Simulation summary

When a Ga atom (bonded to 4 O; to 5 O without the defect; 3.14 Å from the defect) at an O vacancy holding one H (charge -1; as H on metal; the missing O was bonded to 1 In and 2 Zn; nearest metals Zn at 1.2 Å, In at 1.9 Å, Zn at 2.1 Å, Ga at 3.1 Å and Zn at 3.7 Å) in a-InGaZnO₄ at a low density of 5.53 g/cm³ is calculated with r2SCAN (remark: not checked against measurements; a learned potential made the glass; metals trap two of the electrons, and in HSE06 such forms are almost never as stable as charge +1; includes a lasting rearrangement of the glass; without the cell's charged background, about 0.2 eV higher per unit of positive charge; with the core hole its sign may differ), the Ga 1s XPS binding energy shift (initial-state approximation) referenced to the mean of all Ga sites in the defect-free film is 0.37 eV and the defect-induced initial-state shift in the Ga 1s binding energy of the same atom is -0.07 eV.
When a Ga atom (bonded to 6 O; to 5 O without the defect; 3.74 Å from the defect) at interstitial H (charge -1; as H on metal; nearest metals Ga at 1.5 Å, Ga at 3.0 Å, Ga at 3.1 Å, Ga at 3.1 Å and Ga at 3.2 Å) in amorphous Ga₂O₃ is calculated with r2SCAN (remark: not checked against measurements; a learned potential made the glass; usually not the lowest form at this charge; without the cell's charged background, about 0.2 eV higher per unit of positive charge; with the core hole its sign may differ), the Ga 1s XPS binding energy shift (initial-state approximation) referenced to the mean of all Ga sites in the defect-free film is -0.47 eV and the defect-induced initial-state shift in the Ga 1s binding energy of the same atom is -0.50 eV.
We ran r2SCAN on a Ga atom (bonded to 4 O; 3.35 Å from the defect) at an O vacancy holding two H (charge 0; as two H on metals; the missing O was bonded to 1 In and 3 Ga; nearest metals Ga at 2.1 Å, Ga at 2.1 Å, In at 2.3 Å, Ga at 2.8 Å and In at 3.5 Å) in amorphous In-Ga oxide (In:Ga = 1:5) (remark: not checked against measurements; a learned potential made the glass; with the core hole its sign may differ) and found that its Ga 1s XPS binding energy shift (initial-state approximation) referenced to the mean of all Ga sites in the defect-free film is -0.07 eV and its defect-induced initial-state shift in the Ga 1s binding energy of the same atom is -0.13 eV.
When a Ga atom (bonded to 4 O; to 5 O without the defect; 2.05 Å from the defect) at an O vacancy (charge +2; the missing O was bonded to 1 In, 1 Ga and 2 Zn; nearest metals Zn at 2.0 Å, Ga at 2.1 Å, In at 2.3 Å, Zn at 2.8 Å and Zn at 3.0 Å) in amorphous In-Ga-Zn oxide (In:Ga:Zn = 5:1:6) is calculated with r2SCAN (remark: not checked against measurements; a learned potential made the glass; without the cell's charged background, about 0.2 eV higher per unit of positive charge; with the core hole its sign may differ), the Ga 1s XPS binding energy shift (initial-state approximation) referenced to the mean of all Ga sites in the defect-free film is 0.49 eV and the defect-induced initial-state shift in the Ga 1s binding energy of the same atom is 0.69 eV.
We ran r2SCAN on a Ga atom (bonded to 4 O; 3.15 Å from the defect) at an O vacancy (charge +2; the missing O was bonded to 1 Ga and 3 Zn; nearest metals Zn at 2.0 Å, Zn at 2.3 Å, Zn at 2.5 Å, Ga at 3.2 Å and Ga at 3.2 Å) in gallium zinc oxide (amorphous, 1 Ga per 1 Zn) (remark: not checked against measurements; a learned potential made the glass; includes a lasting rearrangement of the glass; without the cell's charged background, about 0.2 eV higher per unit of positive charge; with the core hole its sign may differ) and found that its Ga 1s XPS binding energy shift (initial-state approximation) referenced to the mean of all Ga sites in the defect-free film is 1.11 eV and its defect-induced initial-state shift in the Ga 1s binding energy of the same atom is 1.32 eV.
We ran r2SCAN on a Ga atom (bonded to 4 O; 3.82 Å from the defect) at interstitial H (charge +1; as a hydroxyl; nearest metals Ga at 2.3 Å, Zn at 2.5 Å, Ga at 2.5 Å, Ga at 2.5 Å and Zn at 2.8 Å) in a-InGaZnO (In:Ga:Zn = 1:4:1) (remark: not checked against measurements; a learned potential made the glass; without the cell's charged background, about 0.2 eV higher per unit of positive charge; with the core hole its sign may differ) and found that its Ga 1s XPS binding energy shift (initial-state approximation) referenced to the mean of all Ga sites in the defect-free film is -0.34 eV and its defect-induced initial-state shift in the Ga 1s binding energy of the same atom is 0.09 eV.
We ran r2SCAN on a Ga atom (bonded to 4 O; 3.02 Å from the defect) at interstitial H (charge +1; as a hydroxyl; nearest metals Zn at 2.6 Å, In at 2.6 Å, In at 2.6 Å, Zn at 3.0 Å and Ga at 3.0 Å) in a-InGaZnO (In:Ga:Zn = 2:1:1) (remark: not checked against measurements; a learned potential made the glass; without the cell's charged background, about 0.2 eV higher per unit of positive charge; with the core hole its sign may differ) and found that its Ga 1s XPS binding energy shift (initial-state approximation) referenced to the mean of all Ga sites in the defect-free film is 0.35 eV and its defect-induced initial-state shift in the Ga 1s binding energy of the same atom is 0.10 eV.
When a Ga atom (bonded to 5 O; 3.58 Å from the defect) at an O vacancy (charge 0; the missing O was bonded to 1 Ga and 3 Zn; nearest metals Zn at 1.4 Å, Ga at 1.6 Å, Zn at 2.0 Å, Zn at 2.0 Å and Ga at 3.1 Å) in a-InGaZnO (In:Ga:Zn = 1:3:2) is calculated with r2SCAN (remark: not checked against measurements; a learned potential made the glass; with the core hole its sign may differ), the Ga 1s XPS binding energy shift (initial-state approximation) referenced to the mean of all Ga sites in the defect-free film is -0.03 eV and the defect-induced initial-state shift in the Ga 1s binding energy of the same atom is -0.06 eV.
We ran r2SCAN on a Ga atom (bonded to 4 O; 3.79 Å from the defect) at interstitial H (charge -1; as H on metal; nearest metals Ga at 1.7 Å, Ga at 2.0 Å, Ga at 2.5 Å, Zn at 2.9 Å and Ga at 3.1 Å) in gallium zinc oxide (amorphous, 5 Ga per 1 Zn) (remark: not checked against measurements; a learned potential made the glass; usually not the lowest form at this charge; without the cell's charged background, about 0.2 eV higher per unit of positive charge; with the core hole its sign may differ) and found that its Ga 1s XPS binding energy shift (initial-state approximation) referenced to the mean of all Ga sites in the defect-free film is 0.16 eV and its defect-induced initial-state shift in the Ga 1s binding energy of the same atom is -0.02 eV.
When a Ga atom (bonded to 4 O; 3.20 Å from the defect) at interstitial H (charge -1; as H on metal; nearest metals Zn at 1.7 Å, In at 2.0 Å, Zn at 2.4 Å, Ga at 3.2 Å and In at 3.2 Å) in a-InGaZnO (In:Ga:Zn = 4:2:3) is calculated with r2SCAN (remark: not checked against measurements; a learned potential made the glass; usually not the lowest form at this charge; without the cell's charged background, about 0.2 eV higher per unit of positive charge; with the core hole its sign may differ), the Ga 1s XPS binding energy shift (initial-state approximation) referenced to the mean of all Ga sites in the defect-free film is 0.07 eV and the defect-induced initial-state shift in the Ga 1s binding energy of the same atom is -0.03 eV.